Q: What does OFR2 give for VB2F8 [C2/m, no. 12] (remark: doubtful: it includes the strain energy of another functional's geometry)?
A: The formation energy from the elements is -2.67 eV per atom.

Q: What does GFN1-xTB (tight binding) give for SnGeSi4N8 [Pm, no. 6]?
A: The average volume per atom is 11.8 A^3/atom.

Q: What does r²SCAN give for HfFePd6 [P4/mmm, no. 123] (at the lattice parameters of HfTiPd6)?
A: The spin polarization near the Fermi level is -25.44 % and the maximum site-projected spin moment is 3.668 μ_B.

Task: estimate the HSE result for AcInOSe2 [P4/nmm, no. 129] (at the lattice parameters of AcInOS2).
Answer: average nearest-neighbor distance 2.462 angstrom and mean radius of the first coordination shell around the selenium site 2.499 angstrom

Task: estimate the rev-vdW-DF2 result for KHCl2 [I4/mcm].
Answer: average volume per atom 23.0 A^3/atom

Task: estimate the mTASK result for W2MoSe6 [P-6m2, no. 187] (under 2 GPa pressure).
Answer: conduction-band effective mass 0.73 mₑ

Q: What does HSE give for Pb2Te3 [C2/c]?
A: The theoretical Eg is 0.77 eV.

Q: What does WC give for In3GaTe2S2 [F222, no. 22]?
A: The formation energy from the elements is -0.30 eV per atom.

Task: estimate the PBE+U result for SrSb2Co2O7 [C2, no. 5].
Answer: maximum site-projected spin moment 2.930 μ_B

Task: estimate the PET-OMat-S (machine-learned potential) result for Ti6MgS2 [P-62m, no. 189].
Answer: softest optical mode frequency at q = 0 (negative if unstable) 74.96 1/cm

Q: What does DFT-LDA give for C12H8N2O4 [P-1, no. 2] (under 4 GPa pressure) (remark: doubtful)?
A: The conduction-band effective mass is 0.85 mₑ.

Q: What does r²SCAN give for delafossite silver aluminum oxide [R-3m, no. 166] (uniaxial ε_[11-20] = +1.5%, ε⊥ = 0) (remark: doubtful)?
A: The hole eff. mass (directional harmonic avg.) is 1.189 mₑ.